Compound & Case & Method & Remark & lg of the substrate-to-substrate uptake rate ratio, W(110) divided by Si₃N₄, T = 150 °C & lg of the substrate-to-substrate uptake rate ratio, W(110) divided by Si₃N₄, T = 250 °C & lg of the substrate-to-substrate uptake rate ratio, W(110) divided by Si₃N₄, T = 350 °C \\
\hline
bare W(110) versus amorphous Si3N4 with 4.3 NH2 and 4.3 NH per nm² & initial uptake of HfCl4 after the inhibitor 1,3-diisopropylimidazol-2-ylidene (100 Pa; a layer with a one-molecule gap in each cell wherever it stays), precursor at 10 Pa & transition-state theory on r2SCAN+rVV10 (no better than guessing on published processes) & this method missed its lab check on sticking probabilities; first steps on ideal surfaces, not a film's selectivity; one patch of a glass that a learned potential made; the slab has a lower form; this approach missed its lab check on selectivity; uptake on Si3N4 may be too high; uptake on W(110) may be too high & 0.0 & 0.0 & 0.0 \\